compound	case	functional	remark	Φ(θ = 3.6 nm⁻²) [eV]	average QTAIM (Bader) charge per adsorbate at 3.6 nm⁻² [e]	Φ(θ = 9.0 nm⁻²) [eV]	average QTAIM (Bader) charge per adsorbate at 9.0 nm⁻² [e]
adlayer of SiCl on the Si-terminated (111) surface of CoSi2	lateral cell area: 1.12 nm²	rev-vdW-DF2	lies above a mixture of thinner and denser layers in rev-vdW-DF2	5.29	0.04	5.27	0.04